First-principles data

r2SCAN+U gives double perovskite Ca2CrTaO6 (calculated at 300 K) a phononic part of the thermal conductivity for heat flow along the crystallographic a axis of 6.9 W m⁻¹ K⁻¹, a κ_L,b of 6.4 W m⁻¹ K⁻¹ and a κ_L along c of 7.0 W m⁻¹ K⁻¹.